Relaxed structures from a DFT study of O on As's site at the Ga core of the Lomer edge dislocation in GaAs (F-43m)

They can include metastable forms and reference structures, such as a clean host or a free molecule. Learned potentials proposed many of the starting structures, and made any amorphous part.

The defect in the dipole's cell (As279Ga280O, charge +1), relaxed in r2SCAN:
560
Lattice="19.9079 -20.1493 -2.0116 19.9108 20.1493 1.9971 0 0 16.0337" pbc="T T T"
Ga 19.982 -18.023 -0.023
As 18.1 -16.528 0.001
Ga 20.447 -12.254 -0.011
Ga 24.439 -12.284 -0.006
Ga 16.547 -12.143 -0.006
Ga 12.627 -11.969 -0.005
As 26.515 -10.884 -0.011
As 18.537 -10.761 -0.008
As 22.458 -10.817 -0.009
As 10.611 -10.66 -0.003
As 14.64 -10.678 -0.005
Ga 12.593 -6.668 -0.003
Ga 8.604 -6.625 0.018
Ga 16.498 -6.567 -0.006
Ga 20.368 -6.48 -0.009
Ga 24.375 -6.472 -0.011
Ga 28.46 -6.383 -0.013
Ga 32.565 -6.388 -0.015
As 10.61 -5.35 -0.002
As 6.698 -5.15 0.039
As 14.504 -5.224 -0.004
As 18.355 -5.041 -0.008
As 22.317 -5.031 -0.009
As 26.353 -4.978 -0.011
As 34.676 -4.989 -0.019
As 30.515 -4.86 -0.013
Ga 9.406 -1.222 -0.008
Ga 11.841 -1.236 -0.004
Ga 5.557 -0.799 -0.001
Ga 15.687 -0.825 -0.008
Ga 1.553 -0.71 0.002
Ga 19.697 -0.745 -0.008
Ga 23.73 -0.7 -0.01
Ga 37.305 -0.709 -0.018
Ga 27.818 -0.621 -0.011
Ga 33.22 -0.624 -0.013
As 22.127 -16.658 0.076
As 3.701 0.728 0.144
As 19.496 -19.394 1.997
Ga 18.3 -15.097 1.997
Ga 22.258 -15.124 1.996
As 20.33 -13.67 1.996
As 24.363 -13.74 1.995
As 16.482 -13.523 1.998
Ga 18.534 -9.367 1.998
Ga 22.455 -9.369 1.995
Ga 26.499 -9.395 1.994
Ga 30.521 -9.403 1.992
Ga 10.607 -9.315 2.001
Ga 14.626 -9.331 1.999
As 8.595 -7.994 2.004
As 12.622 -8.011 2
As 16.581 -7.937 1.999
As 20.472 -7.903 1.996
As 24.463 -7.932 1.994
As 28.508 -7.878 1.993
Ga 10.6 -4.02 2.001
Ga 14.383 -3.862 2
Ga 18.161 -3.628 1.997
Ga 22.129 -3.599 1.995
Ga 26.215 -3.523 1.994
Ga 34.785 -3.542 1.988
Ga 30.503 -3.368 1.992
As 8.784 -2.486 2.001
As 12.432 -2.511 2.002
As 16.11 -2.216 1.998
As 20.049 -2.151 1.997
As 24.057 -2.119 1.995
As 36.947 -2.145 1.977
As 28.216 -2.025 1.993
As 32.802 -2.029 1.989
Ga 8.262 1.946 1.995
Ga 13.075 1.907 1.997
Ga 17.191 2.096 1.996
Ga 21.199 2.145 1.996
Ga 25.134 2.207 1.995
Ga 35.932 2.204 1.987
Ga 28.797 2.685 1.992
Ga 32.266 2.683 1.991
As 10.652 3.123 1.997
As 6.326 3.503 2.021
As 15.007 3.469 1.998
As 19.106 3.584 1.997
As 23.074 3.638 1.996
As 26.774 3.936 1.993
As 34.291 3.934 1.991
As 30.532 4.28 1.992
Ga 8.613 7.733 1.993
Ga 12.638 7.717 1.996
Ga 16.715 7.863 1.996
Ga 20.709 7.901 1.996
Ga 24.602 8.011 1.995
Ga 28.512 8.177 1.994
As 10.625 9.248 1.996
As 14.631 9.259 1.995
As 18.693 9.336 1.996
As 22.615 9.4 1.994
As 26.505 9.479 1.994
Ga 16.73 13.646 1.983
Ga 24.652 13.603 1.999
Ga 20.778 13.674 1.999
As 18.789 15.072 1.956
As 22.791 15.129 2.001
Ga 6.787 -3.756 2.054
As 5.049 -2.062 2.073
Ga 4.227 2.079 2.269
As 22.127 -16.658 3.915
As 20.988 17.868 3.893
Ga 19.983 -18.023 4.017
As 18.101 -16.528 3.992
Ga 20.447 -12.254 4.004
Ga 24.439 -12.284 3.996
Ga 16.547 -12.144 4.002
Ga 12.627 -11.97 4.003
As 26.515 -10.884 3.999
As 18.537 -10.762 4.004
As 22.458 -10.817 3.999
As 10.611 -10.661 4.004
As 14.64 -10.679 4.002
Ga 12.594 -6.668 4.003
Ga 8.619 -6.647 4.005
Ga 16.498 -6.567 4.003
Ga 20.367 -6.479 4.001
Ga 24.374 -6.472 3.999
Ga 28.458 -6.384 3.998
Ga 32.56 -6.39 3.997
As 10.61 -5.351 4.004
As 6.707 -5.188 4.005
As 14.504 -5.224 4.004
As 18.355 -5.04 4.001
As 22.317 -5.031 4
As 26.351 -4.978 3.998
As 34.669 -4.991 3.996
As 30.511 -4.86 3.997
Ga 9.401 -1.229 4.005
Ga 11.837 -1.231 4.005
Ga 15.687 -0.825 4.002
Ga 19.697 -0.745 4.001
Ga 23.729 -0.7 4
Ga 37.231 -0.745 3.994
Ga 27.817 -0.62 3.998
Ga 33.2 -0.631 3.996
Ga 5.485 -0.474 4.007
As 13.492 0.529 4.003
As 7.809 0.589 4.006
As 17.561 0.693 4.001
As 21.59 0.744 4
As 25.624 0.817 4
As 35.399 0.823 3.994
O 4.359 1.137 4.008
As 29.28 1.346 3.997
As 31.765 1.348 3.996
Ga 10.641 4.646 4.004
Ga 14.844 4.909 4.002
Ga 6.463 4.959 4.006
Ga 18.893 5.007 4.001
Ga 22.857 5.054 4
Ga 26.684 5.308 3.998
Ga 34.373 5.31 3.996
Ga 30.529 5.58 3.997
As 8.621 6.246 4.005
As 12.667 6.217 4.003
As 16.804 6.413 4.002
As 20.82 6.478 4.001
As 24.669 6.634 3.999
As 28.519 6.841 3.998
As 32.536 6.843 3.996
Ga 14.63 10.742 4.001
Ga 18.684 10.777 4
Ga 22.616 10.791 4
Ga 26.515 10.823 4
As 16.663 12.201 3.997
As 20.669 12.247 3.998
As 24.563 12.226 3.998
As 12.623 12.268 4.002
Ga 18.9 16.449 3.965
Ga 22.988 16.529 4.02
Ga 4.228 2.079 5.746
As 5.049 -2.063 5.941
As 19.547 -19.411 6.009
Ga 22.307 -15.208 5.962
Ga 18.304 -15.107 5.998
As 20.367 -13.725 5.976
As 24.357 -13.749 5.993
As 16.488 -13.528 6.002
Ga 18.533 -9.367 6.008
Ga 22.455 -9.372 6.003
Ga 26.497 -9.397 6.004
Ga 30.52 -9.404 6.006
Ga 10.607 -9.315 6.008
Ga 14.626 -9.332 6.006
As 8.595 -7.995 6.006
As 12.623 -8.011 6.006
As 16.581 -7.938 6.008
As 20.472 -7.905 6.005
As 24.462 -7.933 6.004
As 28.507 -7.88 6.003
Ga 10.601 -4.02 6.008
Ga 14.384 -3.863 6.008
Ga 6.787 -3.756 5.956
Ga 18.161 -3.629 6.006
Ga 22.129 -3.599 6.005
Ga 26.214 -3.523 6.003
Ga 34.785 -3.541 6.004
Ga 30.502 -3.368 6.003
As 8.784 -2.486 6.008
As 12.433 -2.512 6.007
As 16.111 -2.216 6.007
As 20.049 -2.151 6.006
As 24.057 -2.119 6.004
As 36.947 -2.144 6.012
As 28.216 -2.025 6.003
As 32.802 -2.029 6.003
Ga 8.262 1.947 6.017
Ga 13.075 1.908 6.008
Ga 17.191 2.097 6.005
Ga 21.198 2.145 6.005
Ga 25.134 2.207 6.004
Ga 35.933 2.203 6.001
Ga 28.797 2.685 6.003
Ga 32.266 2.682 6.002
As 10.652 3.123 6.012
As 6.326 3.504 5.991
As 15.007 3.47 6.007
As 19.106 3.585 6.006
As 23.073 3.638 6.005
As 26.774 3.935 6.003
As 34.292 3.932 5.999
As 30.533 4.28 6.001
Ga 8.613 7.733 6.016
Ga 12.637 7.717 6.01
Ga 16.714 7.863 6.007
Ga 20.708 7.9 6.005
Ga 24.601 8.01 6.003
Ga 28.512 8.176 6.002
As 10.625 9.248 6.012
As 14.63 9.259 6.008
As 18.691 9.336 6.007
As 22.613 9.399 6.004
As 26.504 9.476 6.003
Ga 16.725 13.644 6.007
Ga 24.644 13.591 6.003
Ga 20.759 13.66 6.005
As 18.781 15.075 6.006
As 22.775 15.109 6.005
Ga 20.794 18.946 6.005
As 3.701 0.729 7.872
Ga 19.95 -18.005 8.013
As 22.048 -16.578 7.998
As 18.073 -16.516 8.007
Ga 20.46 -12.286 7.992
Ga 24.432 -12.295 8.005
Ga 16.549 -12.148 8.007
Ga 12.628 -11.97 8.011
As 26.51 -10.893 8.005
As 18.549 -10.781 8.001
As 22.456 -10.826 8.003
As 10.612 -10.66 8.011
As 14.643 -10.681 8.009
Ga 12.595 -6.67 8.01
Ga 8.605 -6.626 7.993
Ga 16.501 -6.571 8.014
Ga 20.368 -6.483 8.01
Ga 24.374 -6.474 8.008
Ga 28.459 -6.384 8.008
Ga 32.565 -6.387 8.009
As 10.611 -5.351 8.011
As 6.699 -5.151 7.972
As 14.506 -5.227 8.012
As 18.356 -5.043 8.01
As 22.317 -5.032 8.009
As 26.352 -4.979 8.007
As 34.676 -4.989 8.011
As 30.514 -4.86 8.007
Ga 9.406 -1.221 8.015
Ga 11.84 -1.235 8.012
Ga 5.557 -0.799 8.015
Ga 15.687 -0.824 8.011
Ga 1.553 -0.709 8.013
Ga 19.697 -0.745 8.01
Ga 23.73 -0.699 8.008
Ga 37.305 -0.709 8.007
Ga 27.818 -0.62 8.007
Ga 33.22 -0.623 8.005
As 13.492 0.528 8.012
As 7.764 0.551 8.005
As 17.562 0.694 8.01
As 21.59 0.744 8.009
As 25.625 0.817 8.009
As 35.425 0.818 8.003
As 29.283 1.344 8.006
As 31.769 1.347 8.006
Ga 10.633 4.641 8.021
Ga 6.421 4.92 8.02
Ga 14.84 4.909 8.013
Ga 18.892 5.008 8.01
Ga 22.856 5.054 8.009
Ga 26.684 5.308 8.007
Ga 34.376 5.309 8.004
Ga 30.53 5.581 8.005
As 8.596 6.218 8.013
As 12.661 6.215 8.015
As 16.802 6.412 8.012
As 20.819 6.478 8.01
As 24.669 6.634 8.008
As 28.52 6.841 8.006
As 32.539 6.842 8.004
Ga 14.63 10.742 8.015
Ga 18.684 10.777 8.013
Ga 22.616 10.791 8.008
Ga 26.515 10.823 8.006
As 16.663 12.201 8.018
As 20.669 12.247 8.012
As 24.563 12.226 8.008
As 12.623 12.268 8.016
Ga 18.9 16.45 8.047
Ga 22.988 16.529 7.989
As 20.988 17.869 8.116
As 19.559 -19.41 10.014
Ga 22.268 -15.153 10.013
Ga 18.29 -15.101 10.014
As 20.335 -13.692 10.013
As 24.349 -13.746 10.012
As 16.478 -13.521 10.015
Ga 18.544 -9.388 10.014
Ga 22.454 -9.381 10.012
Ga 26.495 -9.403 10.011
Ga 10.603 -9.306 10.009
Ga 14.628 -9.335 10.014
As 8.593 -7.979 10.002
As 12.626 -8.012 10.014
As 16.591 -7.95 10.014
As 20.473 -7.911 10.013
As 24.461 -7.939 10.011
As 28.506 -7.883 10.011
Ga 10.617 -4.021 10.016
Ga 14.391 -3.864 10.015
Ga 6.844 -3.843 10.011
Ga 18.165 -3.629 10.014
Ga 22.131 -3.599 10.012
Ga 26.218 -3.522 10.011
Ga 34.818 -3.525 10.01
Ga 30.514 -3.364 10.01
As 8.795 -2.499 10.015
As 12.445 -2.51 10.016
As 5.124 -2.187 10.018
As 16.116 -2.216 10.014
As 20.052 -2.151 10.013
As 24.059 -2.119 10.012
As 36.986 -2.121 10.011
As 28.22 -2.024 10.011
As 32.821 -2.025 10.01
Ga 8.2 1.917 10.016
Ga 13.062 1.908 10.016
Ga 4.063 2.101 9.966
Ga 17.188 2.097 10.014
Ga 21.197 2.145 10.013
Ga 25.132 2.207 10.013
Ga 35.92 2.208 10.008
Ga 28.794 2.684 10.011
Ga 32.259 2.685 10.011
As 10.625 3.108 10.017
As 6.249 3.466 10.011
As 15.001 3.467 10.016
As 19.104 3.584 10.014
As 23.072 3.638 10.014
As 26.772 3.935 10.011
As 34.281 3.937 10.01
As 30.527 4.281 10.01
Ga 8.602 7.716 10.021
Ga 12.634 7.715 10.02
Ga 16.713 7.863 10.017
Ga 20.708 7.901 10.014
Ga 24.601 8.011 10.012
Ga 28.512 8.177 10.01
As 10.617 9.239 10.019
As 14.629 9.258 10.02
As 18.692 9.336 10.017
As 22.614 9.4 10.013
As 26.505 9.479 10.011
Ga 16.731 13.647 10.031
Ga 24.652 13.603 10.007
Ga 20.778 13.674 10.012
As 22.792 15.129 10.009
As 18.789 15.073 10.056
Ga 19.95 -18.005 12.014
As 22.048 -16.579 12.027
As 18.073 -16.516 12.02
Ga 20.459 -12.286 12.034
Ga 24.432 -12.295 12.019
Ga 16.548 -12.147 12.022
Ga 12.621 -11.96 12.021
As 26.51 -10.893 12.017
As 18.548 -10.78 12.028
As 22.455 -10.826 12.02
As 14.641 -10.679 12.021
As 10.605 -10.645 12.022
Ga 8.628 -6.657 12.022
Ga 12.599 -6.67 12.019
Ga 16.503 -6.572 12.015
Ga 20.37 -6.483 12.016
Ga 24.376 -6.474 12.014
Ga 28.462 -6.383 12.013
Ga 32.575 -6.383 12.012
As 10.617 -5.354 12.02
As 6.725 -5.2 12.022
As 14.51 -5.227 12.018
As 18.358 -5.043 12.017
As 22.319 -5.032 12.016
As 26.354 -4.979 12.014
As 34.688 -4.979 12.012
As 30.52 -4.859 12.013
Ga 9.408 -1.23 12.021
Ga 11.842 -1.236 12.021
Ga 5.568 -0.8 12.024
Ga 15.687 -0.825 12.018
Ga 1.559 -0.732 12.024
Ga 19.697 -0.745 12.018
Ga 23.73 -0.7 12.016
Ga 37.321 -0.695 12.011
Ga 27.818 -0.62 12.015
Ga 33.227 -0.621 12.013
As 7.763 0.541 12.023
As 13.49 0.529 12.019
As 3.689 0.71 12.025
As 17.561 0.694 12.018
As 21.59 0.744 12.017
As 25.624 0.817 12.017
As 35.427 0.818 12.011
As 29.282 1.344 12.015
As 31.769 1.346 12.013
Ga 10.621 4.631 12.021
Ga 6.402 4.904 12.023
Ga 14.837 4.908 12.02
Ga 18.891 5.008 12.019
Ga 22.857 5.055 12.018
Ga 26.683 5.31 12.016
Ga 34.368 5.313 12.014
Ga 30.526 5.583 12.014
As 8.582 6.206 12.022
As 12.654 6.208 12.021
As 16.8 6.411 12.02
As 20.819 6.479 12.019
As 24.669 6.635 12.017
As 28.517 6.844 12.016
As 32.532 6.848 12.015
Ga 10.611 10.742 12.022
Ga 14.632 10.744 12.026
Ga 18.692 10.782 12.019
Ga 22.621 10.797 12.015
Ga 26.519 10.829 12.014
As 16.669 12.203 12.033
As 24.568 12.233 12.012
As 12.624 12.266 12.023
As 20.677 12.255 12.019
Ga 22.993 16.538 12.017
Ga 19.011 16.56 12.021
As 21.106 18.014 12.01
As 19.546 -19.411 14.019
Ga 18.303 -15.106 14.029
As 20.367 -13.724 14.05
As 24.357 -13.749 14.03
As 16.487 -13.527 14.027
Ga 18.533 -9.367 14.021
Ga 22.455 -9.372 14.02
Ga 26.498 -9.397 14.017
Ga 30.522 -9.403 14.013
Ga 10.601 -9.305 14.033
Ga 14.625 -9.331 14.024
As 8.591 -7.979 14.042
As 12.622 -8.01 14.026
As 16.581 -7.937 14.023
As 20.472 -7.905 14.021
As 24.463 -7.933 14.019
As 28.508 -7.88 14.017
Ga 10.617 -4.022 14.025
Ga 14.392 -3.866 14.023
Ga 6.844 -3.843 14.033
Ga 18.165 -3.63 14.021
Ga 22.131 -3.6 14.02
Ga 26.218 -3.523 14.018
Ga 34.818 -3.526 14.016
Ga 30.514 -3.365 14.017
As 8.795 -2.5 14.026
As 12.446 -2.512 14.025
As 5.124 -2.187 14.03
As 16.116 -2.217 14.022
As 20.052 -2.151 14.021
As 24.059 -2.12 14.02
As 36.986 -2.122 14.012
As 28.22 -2.025 14.018
As 32.821 -2.026 14.016
Ga 8.2 1.917 14.03
Ga 13.062 1.908 14.023
Ga 17.188 2.096 14.022
Ga 21.197 2.145 14.021
Ga 25.132 2.207 14.021
Ga 35.92 2.208 14.015
Ga 28.794 2.684 14.019
Ga 32.259 2.685 14.016
As 10.625 3.107 14.025
As 6.249 3.466 14.035
As 15.001 3.466 14.023
As 19.104 3.584 14.022
As 23.072 3.638 14.021
As 26.772 3.935 14.019
As 34.281 3.936 14.017
As 30.526 4.281 14.018
Ga 8.601 7.715 14.023
Ga 12.633 7.712 14.022
Ga 16.716 7.864 14.023
Ga 20.712 7.903 14.022
Ga 24.604 8.015 14.02
Ga 28.513 8.181 14.019
As 10.616 9.237 14.024
As 14.627 9.253 14.023
As 18.695 9.337 14.023
As 22.618 9.404 14.021
As 26.507 9.485 14.02
Ga 24.65 13.598 14.02
Ga 16.761 13.68 14.024
Ga 20.781 13.68 14.022
As 18.828 15.126 14.022
As 22.791 15.125 14.021
Ga 22.307 -15.208 14.063
Ga 4.063 2.101 14.083
As 13.492 0.528 16.026
As 7.764 0.55 16.041
As 17.562 0.693 16.026
As 21.59 0.743 16.025
As 25.624 0.817 16.025
As 35.425 0.818 16.02
As 29.283 1.344 16.023
As 31.769 1.347 16.021
Ga 10.632 4.64 16.022
Ga 6.42 4.919 16.026
Ga 14.841 4.908 16.026
Ga 18.893 5.008 16.026
Ga 22.858 5.055 16.025
Ga 26.685 5.31 16.023
Ga 34.374 5.312 16.021
Ga 30.529 5.582 16.022
As 8.596 6.216 16.031
As 12.66 6.212 16.027
As 16.803 6.411 16.027
As 20.82 6.479 16.025
As 24.67 6.635 16.023
As 28.52 6.843 16.023
As 32.536 6.846 16.02
Ga 14.633 10.743 16.021
Ga 18.693 10.782 16.027
Ga 22.62 10.797 16.026
Ga 26.518 10.829 16.026
As 16.669 12.202 16.014
As 24.568 12.234 16.028
As 12.626 12.268 16.025
As 20.677 12.254 16.025
Ga 22.993 16.538 16.026
Ga 19.011 16.56 16.025
As 21.106 18.013 16.034
